{"compound": "ScV5Ge5", "space_group": "C2/m", "method": "r²SCAN", "volume per atom [Å³ per atom]": 14.9}
{"compound": "orthorhombic Y6CoNi", "space_group": "Pmc2_1", "method": "r²SCAN", "maximum local magnetic moment [μB]": 0.43, "saturation magnetic polarisation Js [T]": 0.06, "absolute value of the spin polarization at EF [%]": 36, "E(lowest non-FM order) − E(FM) [meV per magnetic atom]": 10}
{"compound": "tetragonal TiNi6Si", "space_group": "P4/mmm", "method": "r²SCAN", "modulus of rigidity [GPa]": 100, "modulus of elasticity in tension [GPa]": 261}
{"compound": "Zr3GeO8", "space_group": "I-42m", "method": "HSE", "calculated minimum direct band gap [eV]": 5.93}
{"compound": "Cd3BeS4", "space_group": "I-42m", "method": "Meep, on r2SCAN+rVV10 with the gap of HSE06", "efficiency of one zone of a flat lens at a wavelength of 633 nm [%]": 51.3}
{"compound": "ScBe3As3", "space_group": "R-3", "method": "HSE", "calculated bandgap [eV]": 0.47}
{"compound": "AsTe", "space_group": "Fm-3m", "system": "(100) surface", "method": "r2SCAN+rVV10", "E_vac − EF [eV]": 4.42}
{"compound": "monoclinic Fe3Al8(20-1) surface", "space_group": "C2/c", "method": "r2SCAN+rVV10", "surface energy per unit area [J/m^2]": 1.90}
{"compound": "Dy3Al4", "space_group": "Immm", "method": "r2SCAN, from the optical spectrum", "Drude plasma energy ħω_p [eV]": 3.84}
{"compound": "tetragonal TiPd2Al3", "space_group": "P4/mmm", "method": "phonons alone in r2SCAN, at 300 K", "r2SCAN electron mean free path at room temperature [nm]": 9.4}
{"compound": "tetragonal AgGa2AsSe2", "space_group": "I-4m2", "method": "r2SCAN+rVV10", "volumetric mass density [g/cm³]": 5.57, "E_compound − E_competing phases [meV/atom]": 24, "E_coh per atom [eV/atom]": 3.42}
{"compound": "beta-KSiH3", "space_group": "Pnma", "method": "AMSET without the carriers' screening of phonons (r2SCAN's bands fitted to HSE06's, with spin-orbit coupling)", "μe (AMSET, 600 K) [cm²/(V s)]": 4, "maximum n-type power factor at 600 K (AMSET) [μW/(cm K²)]": 4.3, "S (AMSET, ne = 10¹⁹ cm⁻³, T = 600 K) [μV K⁻¹]": -407, "maximum figure of merit zT under electron doping at 600 K using an assumed lattice thermal conductivity": 0.19, "AMSET-calculated n-type mobility at 600 K along the axis with the second-highest mobility [cm²/(V s)]": 3, "polar optical phonon scattering rate of electrons in the pure crystal at 600 K [per ps]": 434.3}
{"compound": "CsGaS2-mC16", "space_group": "C2/c", "method": "r²SCAN", "maximum directional lattice thermal conductivity at room temperature from the Boltzmann transport equation with r2SCAN [W/mK]": 3.55}
{"compound": "monoclinic Ca2YNbO6", "space_group": "P2_1/c", "method": "r²SCAN", "E_form [eV/atom]": -3.39}
{"compound": "tetragonal BeCN2", "space_group": "I-4m2", "method": "DD-RSH-CAM", "calculated bandgap [eV]": 6.42}
{"compound": "monoclinic InTaO3(001) surface", "space_group": "C2/m", "method": "r²SCAN", "remark": "may be polar", "surface energy per unit area [J/m^2]": 0.67}
{"compound": "langasite-type Ca3Ga3TaSi2O14(02-21) surface", "method": "r²SCAN", "surface energy per unit area [J/m^2]": 1.25}
{"compound": "AgAl3As2Se2", "space_group": "P-4m2", "method": "PBEsol, with HSE06's band energies", "hole weighted mobility μw [cm²/(V s)]": 45, "μp in the basal plane of a uniaxial (tetragonal, trigonal or hexagonal) crystal [cm²/(V s)]": 63}
{"compound": "orthorhombic YTa2N4", "space_group": "Cmcm", "method": "r²SCAN", "root-mean-square Fermi speed ⟨v_F²⟩^(1/2) [10⁵ m/s]": 4.59, "plasma frequency along the a axis [eV]": 4.41, "plasma frequency along the b axis [eV]": 1.59, "plasma frequency ωp along c [eV]": 1.40}
{"compound": "Mn4Al11", "space_group": "P-1", "system": "(-111) surface", "method": "r²SCAN", "surface energy per unit area [J/m^2]": 1.49}
{"compound": "monoclinic Ti2VTe4", "space_group": "C2/m", "method": "r2SCAN+rVV10", "bandwidth of hyperbolic dispersion [eV]": 0.00, "metric chroma (C*)": 2, "L*": 66, "redness (a*)": -1, "CIELAB b*": -2, "solar absorptivity of a planar surface [%]": 60}
{"compound": "tetragonal LiCeTiO4", "space_group": "P4/nmm", "method": "r²SCAN", "remark": "the magnetic order is undecided", "maximum local magnetic moment [μB]": 0.86, "saturation magnetic polarisation Js [T]": 0.13, "absolute value of the spin polarization at EF [%]": 76, "E(lowest non-FM order) − E(FM) [meV per magnetic atom]": 3}
{"compound": "tetragonal CaGa2SnAs4", "space_group": "I-42m", "method": "r2SCAN+rVV10", "E_form [eV/atom]": -0.41}
{"compound": "orthorhombic BaPr2NiO5", "space_group": "Immm", "method": "r2SCAN+U", "E_form [eV/atom]": -2.96}
{"compound": "Y3NiAl3Ge2", "space_group": "P-62m", "method": "r²SCAN", "bulk modulus [GPa]": 92}
{"compound": "orthorhombic YInS3", "space_group": "Pnma", "method": "r²SCAN", "volumetric mass density [g/cm³]": 4.73, "E_compound − E_competing phases [meV/atom]": 84, "E_coh per atom [eV/atom]": 4.58}
{"compound": "orthorhombic NaSb3O4Cl2", "space_group": "Amm2", "method": "AMSET without the carriers' screening of phonons (r2SCAN's bands fitted to HSE06's, with spin-orbit coupling)", "μe (AMSET, 300 K) [cm²/(V s)]": 19, "maximum n-type power factor at room temperature (AMSET) [μW/(cm K²)]": 1.4, "S (AMSET, ne = 10¹⁹ cm⁻³, T = 300 K) [μV K⁻¹]": -217, "maximum figure of merit zT under electron doping at room temperature using an assumed lattice thermal conductivity": 0.04, "AMSET-calculated n-type mobility at room temperature along the axis with the second-highest mobility [cm²/(V s)]": 23, "polar optical phonon scattering rate of electrons in the pure crystal at room temperature [per ps]": 129.1}
{"compound": "Mn8Ge", "space_group": "I4/mmm", "method": "GGA-PBEsol", "bulk modulus [GPa]": 184}
{"compound": "orthorhombic Sr2Pd5Sb3(011) surface", "space_group": "Ibam", "method": "r²SCAN", "surface energy per unit area [J/m^2]": 0.75}
{"compound": "Ho2RuZn3", "space_group": "R-3m", "system": "(01-15) surface", "method": "r²SCAN", "E_vac − EF [eV]": 3.73}
{"compound": "tetragonal BaAgO2", "space_group": "P4/mmm", "method": "r²SCAN", "bulk modulus [GPa]": 96}
{"compound": "defect chalcopyrite HgIn2Te4", "space_group": "I-4", "method": "r2SCAN+rVV10", "remark": "without LO-TO splitting", "highest optical phonon frequency at Γ [1/cm]": 178}